First-principles data

Formula & Symmetry & Functional & Result \\
\hline
Ni$_2$Zn$_3$ & P4/mmm, No. 123 & DFT (r2SCAN) & mean Bader charge (Ni) -0.24 e; mean Bader charge (Zn) 0.16 e \\
PtC$_6$N$_4$H$_{12}$Cl$_2$ & P$\bar{1}$, No. 2 & r2SCAN+rVV10 & shear modulus 6.4 GPa; Young's modulus 16.4 GPa; Poisson ratio 0.29; density 2.54 g/cm³; hydrostatic bulk modulus 11.4 GPa; universal anisotropy index 5.5 \\
KOH·H$_2$O & P2$_1$/c, No. 14 & GW (G0W0 from r2SCAN) & calculated least direct gap 8.13 eV; quasiparticle weight at valence top 0.80; quasiparticle weight at conduction bottom 0.88 \\
Mn4Si7 & P-4c2 & hybrid DFT (HSE06) & sizes of the largest moments within atomic spheres (Mn) 2.03 μB \\